Simulation summary

According to rev-vdW-DF2, atomic H adsorbed on Ir(111) precovered with 1.9 (EtCp) per nm² (1.61 nm² cell) has a nearest surface Ir distance from adsorbate H of 1.60 angstrom.